According to transition-state theory on r2SCAN+rVV10, tetrakis(dimethylamido)hafnium adsorbed on a full inhibitor layer of butyltrihydroxysilane (bound by Si(nBu)(OH)3 + OH* → SiC4H11O3* + H2O; 4.2 per nm²) on amorphous HfO2 film surface with an areal OH density of 6.7/nm² (1.19 nm² cell, gas at 10 Pa) (remark: not checked against measurements; one patch of a glass that a learned potential made; the reference layer relaxed to a lower form; with estimated vibrations) has a log10 of the equilibrium fractional coverage by the intact molecule, ignoring reactions (250 °C) of -8.9.

At the transition-state theory on rev-vdW-DF2//r2SCAN+rVV10 level, the reaction Ru(EtCp)(NC4H4) → C11H12NRu* + H* (by C-H scission, on the surface's metal atoms; Ru(EtCp)(NC4H4) = (ethylcyclopentadienyl)(pyrrolyl)ruthenium) at a full inhibitor layer of butanethiol (bound by BuSH → C4H9S* + ½ H2; 5.6 per nm²) on clean (100)-oriented TiN surface (1.78 nm² cell, gas at 10 Pa) (remark: not checked against measurements; a structure isn't fully relaxed; from a constrained structure, not a true saddle; the inhibitors move aside, over an unknown barrier; the reference layer relaxed to a lower form; with estimated vibrations) shows a log10 of the reaction probability per collision (250 °C) of -62.8.

At the transition-state theory on optB88-vdW//r2SCAN+rVV10 level, the reaction Ru(tmm)(CO)3 → Ru(tmm)(CO)2* + CO (Ru(tmm)(CO)3 = tricarbonyl(trimethylenemethane)ruthenium) at a full inhibitor layer of octylphosphonic acid (bound by OctPO3H2 + OH* → PC8H18O3* + H2O; 4.1 per nm²) on amorphous SiO2 film surface with an areal OH density of 4.1/nm² (1.45 nm² cell, gas at 10 Pa) (remark: not checked against measurements; from a constrained structure, not a true saddle; one patch of a glass that a learned potential made; the final products' energy is unknown; the slab has a lower form; with estimated vibrations) shows a log10 of the net rate per site in s⁻¹, ignoring competing reactions (150 °C) of -70.6, a log10 of the net rate per site in s⁻¹, ignoring competing reactions (250 °C) of -57.5 and a log10 of the net rate per site in s⁻¹, ignoring competing reactions (350 °C) of -48.5.

According to transition-state theory on rev-vdW-DF2//r2SCAN+rVV10, (cyclopentadienyl)tris(dimethylamido)hafnium adsorbed on a full inhibitor layer of octylphosphonic acid (bound by OctPO3H2 → PC8H18O3* + ½ H2; 5.7 per nm²) on bare Ru(0001) (1.57 nm² cell, gas at 10 Pa) (remark: not checked against measurements; with estimated vibrations) has a log10 of the equilibrium fractional coverage by the intact molecule, ignoring reactions (250 °C) of -12.0.